First-principles data

Crystal, Space group, System, Theory, Remark, Result
Ca2 Cd1 Ge3 Pt4, P-4m2, -, MACE-MPA-0 (machine-learned potential), -, C44 21.83 GPa; Poisson's ratio (Voigt–Reuss–Hill average) 0.414; longitudinal wave speed cL in a polycrystal 3.281 km/s; polycrystalline shear wave velocity 1.259 km/s; Debye temperature from elastic wave velocities 157.3 K
Cd1 Ge1 Rb2 Se4, I-4, -, PET-MAD-S 1.6 (machine-learned potential), -, C44 9.40 GPa; Poisson's ratio (Voigt–Reuss–Hill average) 0.364; longitudinal wave speed cL in a polycrystal 2.783 km/s; polycrystalline shear wave velocity 1.286 km/s; Debye temperature from elastic wave velocities 135.5 K
Hg1 K2 Se4 Si1, I-42m, -, MACE-MPA-0+D3(BJ) (machine-learned potential), -, C44 4.86 GPa; Poisson's ratio (Voigt–Reuss–Hill average) 0.325; longitudinal wave speed cL in a polycrystal 2.884 km/s; polycrystalline shear wave velocity 1.470 km/s; Debye temperature from elastic wave velocities 163.0 K
FeRh3Al2, P4/mmm, -, PET-OMat-S (machine-learned potential), -, C44 111.4 GPa; Poisson's ratio (Voigt–Reuss–Hill average) 0.292; longitudinal wave speed cL in a polycrystal 5.972 km/s; polycrystalline shear wave velocity 3.237 km/s; Debye temperature from elastic wave velocities 451.3 K
Ag1 Ba1 Cu2, R-3m, -, PET-OMat-S (machine-learned potential), -, C44 10.27 GPa; Poisson's ratio (Voigt–Reuss–Hill average) 0.344; longitudinal wave speed cL in a polycrystal 3.063 km/s; polycrystalline shear wave velocity 1.493 km/s; Debye temperature from elastic wave velocities 172.7 K
Hg1 Mg3 N2 O1, P4/mmm, -, CHGNet 0.3.0 (machine-learned potential), -, C44 13.46 GPa; Poisson's ratio (Voigt–Reuss–Hill average) 0.332; longitudinal wave speed cL in a polycrystal 4.412 km/s; polycrystalline shear wave velocity 2.214 km/s; Debye temperature from elastic wave velocities 322.7 K
Cu5 Rh1, P-3m1, -, MACE-MPA-0 (machine-learned potential), -, C44 49.98 GPa; Poisson's ratio (Voigt–Reuss–Hill average) 0.327; longitudinal wave speed cL in a polycrystal 4.896 km/s; polycrystalline shear wave velocity 2.484 km/s; Debye temperature from elastic wave velocities 356.4 K
Ir5 Sb5 Ta4, I-4, -, MACE-MPA-0+D3(BJ) (machine-learned potential), -, C44 34.47 GPa; Poisson's ratio (Voigt–Reuss–Hill average) 0.416; longitudinal wave speed cL in a polycrystal 4.098 km/s; polycrystalline shear wave velocity 1.552 km/s; Debye temperature from elastic wave velocities 190.9 K
ordered In0.5Ga0.5P0.5Sb0.5, P-4m2, -, PET-MAD-S 1.6 (machine-learned potential), -, C44 37.86 GPa; Poisson's ratio (Voigt–Reuss–Hill average) 0.276; calculated Vickers hardness (empirical relation) 4.436 GPa; longitudinal wave speed cL in a polycrystal 4.289 km/s; polycrystalline shear wave velocity 2.386 km/s; Debye temperature from elastic wave velocities 263.3 K
Ti2Cr2C3, R3m, -, MACE-MPA-0 (machine-learned potential), -, C44 71.08 GPa; Poisson's ratio (Voigt–Reuss–Hill average) 0.300; longitudinal wave speed cL in a polycrystal 7.657 km/s; polycrystalline shear wave velocity 4.090 km/s; Debye temperature from elastic wave velocities 631.9 K
As2 Ba1 Mg2 O8, R-3, -, SevenNet-0 (machine-learned potential), -, C44 33.35 GPa; Poisson's ratio (Voigt–Reuss–Hill average) 0.226; longitudinal wave speed cL in a polycrystal 4.989 km/s; polycrystalline shear wave velocity 2.968 km/s; Debye temperature from elastic wave velocities 407.8 K
ordered In0.4Al0.6As0.2Sb0.8, R3m, -, PET-OMat-S (machine-learned potential), -, C44 21.16 GPa; Poisson's ratio (Voigt–Reuss–Hill average) 0.277; calculated Vickers hardness (empirical relation) 3.587 GPa; longitudinal wave speed cL in a polycrystal 4.076 km/s; polycrystalline shear wave velocity 2.264 km/s; Debye temperature from elastic wave velocities 238.3 K
Ag2NiSiTe4, I-42m, -, MACE-MPA-0 (machine-learned potential), -, C44 18.23 GPa; Poisson's ratio (Voigt–Reuss–Hill average) 0.361; longitudinal wave speed cL in a polycrystal 3.292 km/s; polycrystalline shear wave velocity 1.536 km/s; Debye temperature from elastic wave velocities 168.1 K
Al3 Mo1, P6_3/mmc, -, MACE-MPA-0 (machine-learned potential), -, C44 26.43 GPa; Poisson's ratio (Voigt–Reuss–Hill average) 0.427
Cu3 Ga1 Te4, I-42m, -, PET-OMat-S (machine-learned potential), -, C44 11.99 GPa; Poisson's ratio (Voigt–Reuss–Hill average) 0.421; longitudinal wave speed cL in a polycrystal 3.229 km/s; polycrystalline shear wave velocity 1.196 km/s; Debye temperature from elastic wave velocities 135.2 K
Ba2 Co1 O2 S2 Zn1, P3m1, -, CHGNet 0.3.0 (machine-learned potential), -, C44 9.52 GPa; Poisson's ratio (Voigt–Reuss–Hill average) 0.418; longitudinal wave speed cL in a polycrystal 3.590 km/s; polycrystalline shear wave velocity 1.344 km/s; Debye temperature from elastic wave velocities 162.5 K
La5PSb4, I4/mmm, -, PET-OMat-S (machine-learned potential), -, C44 17.67 GPa; Poisson's ratio (Voigt–Reuss–Hill average) 0.274; longitudinal wave speed cL in a polycrystal 3.899 km/s; polycrystalline shear wave velocity 2.174 km/s; Debye temperature from elastic wave velocities 223.2 K
Al2 In3 N2 P3, R3m, -, PET-MAD-S 1.6 (machine-learned potential), -, C44 36.71 GPa; Poisson's ratio (Voigt–Reuss–Hill average) 0.291; calculated Vickers hardness (empirical relation) 6.750 GPa; longitudinal wave speed cL in a polycrystal 5.811 km/s; polycrystalline shear wave velocity 3.157 km/s; Debye temperature from elastic wave velocities 391.4 K
Ru1 Y1, Pm-3m, -, r2SCAN, -, C44 38.26 GPa; Poisson's ratio (Voigt–Reuss–Hill average) 0.313; longitudinal wave speed cL in a polycrystal 4.793 km/s; polycrystalline shear wave velocity 2.498 km/s; Debye temperature from elastic wave velocities 309.1 K
AgLiWO4, I-4, -, PET-OMat-S (machine-learned potential), -, C44 15.24 GPa; Poisson's ratio (Voigt–Reuss–Hill average) 0.359; longitudinal wave speed cL in a polycrystal 3.084 km/s; polycrystalline shear wave velocity 1.445 km/s; Debye temperature from elastic wave velocities 189.3 K
Ir1 Pd1 Si2, P4mm, -, PBEsol, -, C44 112.9 GPa
Mo1 Nb2 Ni1, Fm-3m, -, HSE06, "doubtful: the cells may be in different spin or electronic states, so their differences needn't come from the stated change", C44 74.06 GPa
CsLaS2, P63/mmc, -, MACE-MPA-0 (machine-learned potential), -, C44 17.88 GPa; Poisson's ratio (Voigt–Reuss–Hill average) 0.268; longitudinal wave speed cL in a polycrystal 3.864 km/s; polycrystalline shear wave velocity 2.175 km/s; Debye temperature from elastic wave velocities 224.7 K
Ga2 Ir3 Ta1, P4/mmm, at 5 GPa, SevenNet-l3i5 (machine-learned potential), -, C44 16.67 GPa; Poisson's ratio (Voigt–Reuss–Hill average) 0.431; longitudinal wave speed cL in a polycrystal 4.097 km/s; polycrystalline shear wave velocity 1.423 km/s; Debye temperature from elastic wave velocities 195.9 K
Al1 Cd2 Cu5, I4/mmm, -, MACE-MPA-0 (machine-learned potential), -, C44 70.72 GPa; Poisson's ratio (Voigt–Reuss–Hill average) 0.343; longitudinal wave speed cL in a polycrystal 4.346 km/s; polycrystalline shear wave velocity 2.124 km/s; Debye temperature from elastic wave velocities 292.3 K
Bi1 Cu1 Li2 S4, I-42m, -, MACE-MPA-0 (machine-learned potential), -, C44 18.03 GPa; Poisson's ratio (Voigt–Reuss–Hill average) 0.358; longitudinal wave speed cL in a polycrystal 3.752 km/s; polycrystalline shear wave velocity 1.765 km/s; Debye temperature from elastic wave velocities 211.9 K
La1 O1 Sn1, P4/nmm, -, MACE-MPA-0 (machine-learned potential), -, C44 7.70 GPa; Poisson's ratio (Voigt–Reuss–Hill average) 0.362; longitudinal wave speed cL in a polycrystal 3.705 km/s; polycrystalline shear wave velocity 1.722 km/s; Debye temperature from elastic wave velocities 202.8 K
Fe2 Ta1, Fd-3m, -, PBEsol, -, C44 129.7 GPa; maximum atom-resolved spin moment 1.321 μB; Poisson's ratio (Voigt–Reuss–Hill average) 0.261; longitudinal wave speed cL in a polycrystal 5.211 km/s; polycrystalline shear wave velocity 2.962 km/s; Debye temperature from elastic wave velocities 421.7 K
As4 W5, I4/m, -, PET-OMAD-S (machine-learned potential), -, C44 103.4 GPa; Poisson's ratio (Voigt–Reuss–Hill average) 0.276; longitudinal wave speed cL in a polycrystal 4.706 km/s; polycrystalline shear wave velocity 2.617 km/s; Debye temperature from elastic wave velocities 339.8 K
RbKHgSb, P-6m2, -, SevenNet-l3i5 (machine-learned potential), -, C44 6.69 GPa; Poisson's ratio (Voigt–Reuss–Hill average) 0.361; longitudinal wave speed cL in a polycrystal 2.088 km/s; polycrystalline shear wave velocity 0.972 km/s; Debye temperature from elastic wave velocities 96.04 K
Co2 Ta1 Ti5, P-4m2, -, PET-OMat-S (machine-learned potential), doubtful: the cell is unstable against strain in DFT, C44 29.44 GPa; Poisson's ratio (Voigt–Reuss–Hill average) 0.395; longitudinal wave speed cL in a polycrystal 4.983 km/s; polycrystalline shear wave velocity 2.074 km/s; Debye temperature from elastic wave velocities 282.9 K
Ge1 Li1 Nb1 Ru1, F-43m, -, PBEsol, -, C44 119.5 GPa; Poisson's ratio (Voigt–Reuss–Hill average) 0.301; longitudinal wave speed cL in a polycrystal 6.001 km/s; polycrystalline shear wave velocity 3.204 km/s; Debye temperature from elastic wave velocities 443.7 K